formula	system	functional	remark	result
amorphous In-Ga-Zn-O (In:Ga:Zn = 4:1:1)	In atom (neighbours O at 2.10, 2.12, 2.14, 2.22, 2.26 and 2.28 Å; nearest metal Ga at 2.93 Å; 4.94 Å from the defect) at an O vacancy (charge +1; the missing O was bonded to 3 In and 1 Zn; nearest metals In at 2.0 Å, In at 2.3 Å, Zn at 2.4 Å, In at 2.4 Å and Zn at 3.2 Å)	LAK on r2SCAN geometries	a learned potential made the glass; it may ionize in a larger cell; this form is never the stable one in HSE06	s-like net spin within the atom's PAW radius 0.003 electrons; α minus β p-electron population in the atom's PAW sphere 0.002 electrons; atomic d spin population ρd within the PAW radius 0.000 electrons
reduced-density amorphous InGaZnO4 (ρ = 5.53 g cm⁻³)	H atom (neighbours In at 1.97 Å (which has 4 O), In at 1.98 Å (5 O), In at 2.40 Å (4 O); nearest O at 2.43 and 2.50 Å) at an O vacancy holding one H (charge 0; as H on metal; the missing O was bonded to 3 In and 1 Zn; nearest metals In at 1.8 Å, Zn at 2.2 Å, In at 2.5 Å, In at 2.7 Å and In at 2.8 Å)	r²SCAN	a learned potential made the glass; it may ionize in a larger cell; this form is never the stable one in HSE06	s-like net spin within the atom's PAW radius 0.018 electrons
amorphous indium-zinc oxide (1:2 In:Zn)	Zn atom (neighbours O at 1.95, 1.99 and 2.00 Å; H at 1.64 and 1.85 Å; nearest metal Zn at 2.80 Å; 1.64 Å from the defect) at an O vacancy holding two H (charge +1; as two H on metals; the missing O was bonded to 1 In and 3 Zn; nearest metals Zn at 1.7 Å, In at 1.9 Å, Zn at 2.2 Å, Zn at 2.7 Å and In at 3.2 Å)	r²SCAN	a learned potential made the glass; this form is never the stable one in HSE06	s-like net spin within the atom's PAW radius -0.011 electrons; α minus β p-electron population in the atom's PAW sphere -0.003 electrons; atomic d spin population ρd within the PAW radius 0.089 electrons
amorphous In-Ga-Zn-O (In:Ga:Zn = 1:3:2)	O atom (neighbours Ga at 1.79 Å (which has 3 O), Ga at 1.99 Å (5 O), In at 2.14 Å (5 O); 2.1 Å from the defect) at an O vacancy (charge +1; the missing O was bonded to 2 Ga and 1 Zn; nearest metals Zn at 2.0 Å, Ga at 2.3 Å, Ga at 2.4 Å, Ga at 3.0 Å and In at 3.4 Å)	HSE06 on r2SCAN geometries	a learned potential made the glass; this form is never the stable one in HSE06	s-like net spin within the atom's PAW radius 0.008 electrons; α minus β p-electron population in the atom's PAW sphere 0.063 electrons